First-principles data

## LiNb2O5 (0 1 0) [Pmmn, orthorhombic], 18.2 Å slab
DFT-PBE results
density of electronic states g(E) within roughly 0.2 eV on either side of the Fermi level: 0.163 states/eV per atom

## TiGeSi [C2/c, monoclinic]
DFT-r2SCAN results
density of electronic states g(E) within roughly 0.2 eV on either side of the Fermi level: 0.339 states/eV per atom

## AgIn [P3m1, trigonal]
optB88-vdW results
density of electronic states g(E) within roughly 0.2 eV on either side of the Fermi level: 0.340 states/eV per atom
average band velocity magnitude at EF: 10.26 10⁵ m/s

## tungsten diarsenide (1 0 0) [C2/m, monoclinic], 12.0 Å slab
WC results
density of electronic states g(E) within roughly 0.2 eV on either side of the Fermi level: 0.590 states/eV per atom

## PdNiSi2 [Pmm2]
DFT-r2SCAN results
density of electronic states g(E) within roughly 0.2 eV on either side of the Fermi level: 0.268 states/eV per atom
average band velocity magnitude at EF: 6.457 10⁵ m/s

## Nb2WMo2 [C2/m, monoclinic]
DFT-PBE results
density of electronic states g(E) within roughly 0.2 eV on either side of the Fermi level: 0.527 states/eV per atom

## purple plague (gold dialuminide), (1 1 0) slab, 10.7 Å slab
DFT (LDA) results
remark: doubtful
density of electronic states g(E) within roughly 0.2 eV on either side of the Fermi level: 0.349 states/eV per atom

## VWN2 (1 0 0) [Imm2, orthorhombic], 7.1 Å slab
DFT-r2SCAN results
density of electronic states g(E) within roughly 0.2 eV on either side of the Fermi level: 0.508 states/eV per atom

## NbSiAs [P4/nmm]
r²SCAN+D3(BJ)-ATM results
density of electronic states g(E) within roughly 0.2 eV on either side of the Fermi level: 0.184 states/eV per atom

## W5Mo (0 1 0) [Cmmm, orthorhombic], 9.0 Å slab
DFT-PBE results
density of electronic states g(E) within roughly 0.2 eV on either side of the Fermi level: 0.712 states/eV per atom

## fluorite-type nickel disilicide (1 1 1), 6.2 Å slab
DFT (LDA) results
density of electronic states g(E) within roughly 0.2 eV on either side of the Fermi level: 0.438 states/eV per atom

## tungsten digermanide (1 1 0) [I4/mmm, tetragonal], 14.0 Å slab
DFT-PBEsol results
density of electronic states g(E) within roughly 0.2 eV on either side of the Fermi level: 0.592 states/eV per atom

## KFe2As2 [I4/mmm, tetragonal]
DFT-PBE results
density of electronic states g(E) within roughly 0.2 eV on either side of the Fermi level: 0.815 states/eV per atom
degree of spin polarisation around EF: -64.54 %
maximum site-projected spin moment: 0.908 Bohr magnetons

## TiVMnFe [P4mm, tetragonal]
DFT-PBEsol results
remark: doubtful
density of electronic states g(E) within roughly 0.2 eV on either side of the Fermi level: 0.316 states/eV per atom

## Ti2CSi (1 0 0) [P2_1/m, monoclinic], 9.3 Å slab
DFT-PBE results
density of electronic states g(E) within roughly 0.2 eV on either side of the Fermi level: 0.774 states/eV per atom

## TiVO4 [Cmmm]
DFT-PBEsol results
density of electronic states g(E) within roughly 0.2 eV on either side of the Fermi level: 0.464 states/eV per atom
degree of spin polarisation around EF: 97.34 %
maximum site-projected spin moment: 0.917 Bohr magnetons